Computed values

Calculations on KH2SI (Pmma) with r2SCAN+rVV10 yield a density-of-states mass of the electrons of 0.43 mₑ, an electron mass in the lightest direction of 0.39 mₑ, an electron mass in the heaviest direction of 0.52 mₑ, an electrons' distance to the next band at their edge of 0.92 eV, a density-of-states mass of the holes of 3.74 mₑ and a hole mass in the lightest direction of 1.04 mₑ.

With r2SCAN+rVV10, we obtain for ThSe2 (thorium diselenide) (Pnma) a density-of-states mass of the electrons of 0.77 mₑ, an electron mass in the lightest direction of 0.61 mₑ, an electron mass in the heaviest direction of 1.03 mₑ, an electrons' distance to the next band at their edge of 0.82 eV, a density-of-states mass of the holes of 0.59 mₑ and a hole mass in the lightest direction of 0.37 mₑ.

Calculations on TlLaCd3Se5 (P3m1) with r2SCAN+rVV10 yield a density-of-states mass of the electrons of 0.25 mₑ, an electron mass in the lightest direction of 0.17 mₑ, an electron mass in the heaviest direction of 2.26 mₑ, an electrons' distance to the next band at their edge of 0.57 eV, a density-of-states mass of the holes of 2.26 mₑ and a hole mass in the lightest direction of 1.19 mₑ.

With r2SCAN meta-GGA, we obtain for Zr2N2S (P6_3/mmc) a density-of-states mass of the electrons of 0.75 mₑ, an electron mass in the lightest direction of 0.35 mₑ, an electron mass in the heaviest direction of 0.85 mₑ, an electrons' distance to the next band at their edge of 0.76 eV, a density-of-states mass of the holes of 0.50 mₑ and a hole mass in the lightest direction of 0.41 mₑ.